DFT results

Q: What does vdW-DF3-opt2 give for RbBiSTe (#160)?
A: The E_f is -0.76 eV atom⁻¹.

Task: estimate the HSE06 result for NaSnAs (#156).
Answer: ΘD (elastic) 209.6 K

Q: What does SevenNet-l3i5 (machine-learned potential) give for KLuTe2 (#166)?
A: The VRH shear modulus G is 14.77 GPa, the Young's modulus (Voigt–Reuss–Hill average) is 37.65 GPa, the C11 is 54.26 GPa, the C12 is 18.50 GPa, the C13 is 17.14 GPa and the C33 is 39.71 GPa.

Task: estimate the HSE06 result for LuZrTi2P2 (I4mm) (-1.5% biaxial strain in the (001) plane).
Answer: cell volume per atom 16.6 Å³ per atom

Task: estimate the vdW-DF3-opt1 result for Na2AgPO4 (I-42m).
Answer: calculated direct gap Eg,dir 2.570 eV

Task: estimate the rSCAN result for RuRh3 (Pmmm) (remark: doubtful: it includes the strain energy of another functional's geometry).
Answer: E_f 0.01 eV atom⁻¹

Task: estimate the HSE06 result for Ba4Zr3PbO12 (#229) (uniaxial strain ε = +0.8% along [111]).
Answer: lowest q = 0 optical phonon frequency ν_opt (minus sign if imaginary) 51.14 1/cm

Task: estimate the r2SCAN+D3(BJ)+SOC result for pyrochlore Lu2Ti2O7 (Fd-3m) (at 6 GPa).
Answer: calculated direct gap Eg,dir 3.108 eV